Simulation summary

PET-MAD-S 1.6 (machine-learned potential) gives W6GaAl [Pm-3] (+2.4% uniaxial strain along [110]) an energy relative to the unstrained cell of 7.723 meV/atom and a uniaxial stress, positive in tension of 6.714 GPa.

MACE-MPA-0+D3(BJ) (machine-learned potential) gives rutile tin(IV) oxide (+1.5% shear strain between [100] and [001]) an energy relative to the unstrained cell of 0.761 meV/atom and a shear stress of 1.319 GPa.

PET-OMat-S (machine-learned potential) predicts that a sheet of PtZrTiS6 (+3% biaxial strain in its plane) has an energy relative to the unstrained cell of 13.84 meV/atom and a mean in-plane stress, positive in tension of 1.991 N/m.

PET-OMat-S (machine-learned potential) predicts that ScVAs2 [R-3m] (+1.6% biaxial strain in the (0001) plane, other dimensions held) has an energy relative to the unstrained cell of 5.258 meV/atom and a mean in-plane stress, positive in tension of 2.795 GPa.

PBE+D3(BJ) gives WTiMo2Te8 [Pm] (+4.5% biaxial strain in the (010) plane, other dimensions held) (remark: doubtful) an energy relative to the unstrained cell of 33.43 meV/atom.

EAM (force field) predicts that WMo [Cmmm] (-1.5% biaxial strain in the (001) plane) has an energy relative to the unstrained cell of 11.82 meV/atom and a mean in-plane stress, positive in tension of -8.165 GPa.

PET-OMAD-S (machine-learned potential) gives BiSbSe3 [Cc] (+2% biaxial strain in the (100) plane) (remark: doubtful: it relaxed to a cell whose proportions differ from the given one's by over 8%) an energy relative to the unstrained cell of 3.116 meV/atom and a mean in-plane stress, positive in tension of 0.803 GPa.

PBE+D3(BJ) predicts that ZrSnSe4 [C2/m] (-1% uniaxial strain along [001]) has an energy relative to the unstrained cell of 0.602 meV/atom and a uniaxial stress, positive in tension of -0.753 GPa.